Calculated properties

[MACE-MPA-0 (machine-learned potential)] palladium nickel silicide (Pd4Ni2Si3) [No. 38], (010) surface, 10.6 Å film: specific surface energy = 1.69 J m⁻²
[MACE-MPA-0 (machine-learned potential)] Si2CGe [R3m], (11-20) surface, 3.4 Å film: specific surface energy = 0.67 J m⁻²
[optB86b-vdW] zirconium nitride(10-10) surface [No. 194], 5.5 Å film (remark: doubtful: it includes the strain energy of another functional's geometry): specific surface energy = 2.40 J m⁻²
[revTPSS] PbSb2O6-type CaSb2O6 [P-31m], (11-20) surface, 7.9 Å film (remark: doubtful: it includes the strain energy of another functional's geometry): specific surface energy = 1.38 J m⁻²
[PBEsol] niobium sulfide (Nb3S4) [No. 176], (0001) surface, 5.0 Å film: specific surface energy = 1.21 J m⁻²
[SevenNet-0 (machine-learned potential)] cobalt copper silicide (CoCuSi4) [No. 166], (11-20) surface, 5.8 Å film: specific surface energy = 0.99 J m⁻²
[MACE-MPA-0 (machine-learned potential)] BaSrHfZrO6 [I-4], (100) surface, 8.8 Å film: specific surface energy = 1.11 J m⁻²
[LDA] gallium indium antimonide (Ga3In2Sb5) [No. 160], (11-20) surface, 6.7 Å film (remark: doubtful: it includes the strain energy of another functional's geometry): specific surface energy = 0.61 J m⁻²
[BLYP] CoAg intermetallic [No. 166], (10-10) surface, 4.6 Å film (remark: doubtful: it includes the strain energy of another functional's geometry): specific surface energy = 0.69 J m⁻²
[CHGNet 0.3.0 (machine-learned potential)] titanium palladium germanide (TiPdGe) [No. 189], (10-10) surface, 18.9 Å film: specific surface energy = 0.86 J m⁻²
[SevenNet-0 (machine-learned potential)] 4H-silver(0001) surface, 4.8 Å film: specific surface energy = 0.77 J m⁻² [experiment: Ag (Fm-3m): mean surface energy = 1.13 J/m² (solid-vapor)]
[PBEsol] BiSbSeTe2(010) surface [No. 8], 6.4 Å film: specific surface energy = 0.49 J m⁻²
[PET-OMAD-S (machine-learned potential)] Ti2CSi [Imm2], (100) surface, 7.3 Å film: specific surface energy = 2.34 J m⁻²
[MACE-MPA-0 (machine-learned potential)] TiVO4 [Pmn21], (100) surface, 4.4 Å film: specific surface energy = 1.32 J m⁻²
[LDA] GaHg [P213], (001) surface, 5.7 Å film (remark: doubtful: it includes the strain energy of another functional's geometry): specific surface energy = 0.35 J m⁻²
[r2SCAN] cobalt nickel silicide (CoNiSi2) [No. 26], (010) surface, 17.2 Å film: specific surface energy = 3.25 J m⁻²
[optB88-vdW] tantalum niobium nitride (Ta2NbN3) [No. 189], (10-10) surface, 13.5 Å film (remark: doubtful: it includes the strain energy of another functional's geometry): specific surface energy = 3.54 J m⁻²
[r2SCAN] T2-MgAl2C2(10-11) surface [No. 164], 5.2 Å film: specific surface energy = 1.61 J m⁻²
[PBEsol] NiAgIn4 intermetallic [No. 97], (100) surface, 6.8 Å film (remark: doubtful: it includes the strain energy of another functional's geometry): specific surface energy = 0.69 J m⁻²
[PBEsol] CaMn2Ge2 [I4/mmm], (100) surface, 5.9 Å film: specific surface energy = 1.63 J m⁻²
[optB88-vdW] In2PAs(110) surface [No. 122], 6.4 Å film (remark: doubtful: it includes the strain energy of another functional's geometry): specific surface energy = 0.71 J m⁻²
[PBE] MgTiO3 [C2/m], (001) surface, 17.8 Å film: specific surface energy = 0.73 J m⁻²
[PBEsol] orthorhombic calcium fluoride(010) surface, 5.3 Å film: specific surface energy = 0.60 J m⁻² [experiment: CaF2 (fluorite, Fm-3m): surface energy = 0.45 J/m² (controlled cleavage)]
[r2SCAN] zinc-blende indium antimonide(110) surface, 4.6 Å film: specific surface energy = 0.37 J m⁻²
[r2SCAN] YCu intermetallic [No. 221], (110) surface, 12.3 Å film (remark: doubtful: it includes the strain energy of another functional's geometry): specific surface energy = 1.18 J m⁻²
[PBEsol] Mg2ZnO3 [P-3m1], (10-10) surface, 7.8 Å film: specific surface energy = 2.67 J m⁻²
[PBE] titanium nickel germanide (TiNiGe2) [No. 31], (010) surface, 11.8 Å film: specific surface energy = 1.05 J m⁻²
[revPBE+D3(BJ)] Cu3Sn intermetallic [No. 194], (0001) surface, 8.4 Å film (remark: doubtful: it includes the strain energy of another functional's geometry): specific surface energy = 1.95 J m⁻²
[rev-vdW-DF2] MoPt2-type VPt2 [Immm], (001) surface, 16.8 Å film: specific surface energy = 2.65 J m⁻²
[Stillinger-Weber (force field)] Cd3SSe2(110) surface [No. 36], 12.7 Å film: specific surface energy = 0.80 J m⁻²
[revPBE+D3(BJ)] B1 barium telluride(110) surface, 12.5 Å film (remark: doubtful: it includes the strain energy of another functional's geometry): specific surface energy = 0.70 J m⁻²
[PET-OMat-S (machine-learned potential)] nickel copper antimonide (NiCuSb2) [No. 164], (11-20) surface, 8.1 Å film: specific surface energy = 0.83 J m⁻²